Calculated properties

r²SCAN gives Al3PAsSb (Cm) a computed bandgap energy of 1.03 eV. GGA-PBEsol gives In2Al5Sb7 (I-4m2) an elastic tensor component C13 of 38.40 GPa, an elastic tensor component C33 of 73.54 GPa, an elastic tensor component C44 of 33.60 GPa, a VRH Poisson's ratio of 0.278, a H_V (empirical estimate) of 3.975 GPa and a polycrystalline longitudinal elastic wave velocity v_l of 4.262 km s⁻¹. Stillinger-Weber (force field) predicts that Hg7S2Se3Te2 (R3m) has an atomic volume of 28.6 Å³ per atom. HSE predicts that Mo2CSi (P63/mmc) has a lowest q = 0 optical phonon frequency ν_opt (minus sign if imaginary) of 78.68 1/cm. PET-OMat-S (machine-learned potential) predicts that Pd2InAl2 (C2/m) has a frequency of the highest optical mode at Γ in the computed cell of 315.2 1/cm. DFT-LDA predicts that CaCd2Zn2S5 (R3m) has an E_f of -0.98 eV atom⁻¹. HISS predicts that PbZn3STe3 (R3m) has a computed bandgap energy of 0.80 eV. PET-OMat-S (machine-learned potential) gives Sc3Co (P63/mmc) a lowest q = 0 optical phonon frequency ν_opt (minus sign if imaginary) of -131.8 1/cm. rVV10 predicts that SbSeH (P-1) has a lowest q = 0 optical phonon frequency ν_opt (minus sign if imaginary) of -46.65 1/cm. GGA-PBEsol predicts that Ga3AlPN3 (Pm) has a DOS within ~0.4 eV of E_F of 0.046 states/eV per atom, a Hill shear modulus of 82.37 GPa, a VRH Young's modulus of 208.7 GPa, a frequency of the highest optical mode at Γ in the computed cell of 673.0 1/cm, a Ga3AlN4–Ga3AlP4 mixing energy (Pmm2 endmembers as reference) of 160.2 meV/atom and a VRH Poisson's ratio of 0.267. SOGGA gives Li6PO5I (F-43m) a lowest q = 0 optical phonon frequency ν_opt (minus sign if imaginary) of 121.4 1/cm, a one-third of the trace of the high-frequency dielectric tensor of 3.214, a directionally averaged long-wavelength refractive index of 1.793 and an optical birefringence (extraordinary minus ordinary) of 0.000. r²SCAN predicts that BeMg3SeTe3 (Cm) (remark: without LO-TO splitting) has a maximum zone-center phonon frequency (no LO-TO splitting) of 418 1/cm. GGA-PBEsol gives RbMgAuS2 (Cmme) an atomic volume of 24.9 Å³ per atom. HSE12s gives ZnIn4As4S (R3m) an atomic volume of 26.9 Å³ per atom. r²SCAN predicts that SiTe2 (I-42d) has a Hill shear modulus of 11.53 GPa, a VRH Young's modulus of 28.35 GPa, an elastic tensor component C11 of 34.82 GPa, an elastic tensor component C12 of -0.81 GPa and an elastic tensor component C13 of 16.56 GPa. r²SCAN predicts that VAu3 (P4/mmm) (remark: not the ground state; doubtful) has an E_f of -0.01 eV atom⁻¹. r²SCAN gives ScInS2 (R-3m) a harmonic mean of the directional hole effective masses of 0.292 mₑ. GGA-PBEsol gives Na4GaI5 (C2/m) an E_f of -1.22 eV atom⁻¹. AM05 gives Mg4IrCu (I422) (at 5 GPa) an atomic volume of 16.8 Å³ per atom. mBEEF predicts that PdAuIn4 (P4/mmm) has an atomic volume of 22.3 Å³ per atom. HISS gives CaRhN (P42/mmc) (remark: without LO-TO splitting) a maximum zone-center phonon frequency (no LO-TO splitting) of 887 1/cm. r²SCAN predicts that Sc2InGaN4 (P3m1) (+1.6% [0001] uniaxial strain) has a computed bandgap energy of 1.70 eV. WC gives WAg2Cu (P4/mmm) (remark: doubtful) a DOS within ~0.2 eV of E_F of 0.583 states/eV per atom and a Fermi-surface average of v_F of 4.446 10⁵ m/s. r²SCAN gives Y2CoGe3 (Cm) an average distance from the Ge site to the atoms in its nearest-neighbour shell of 2.331 Å.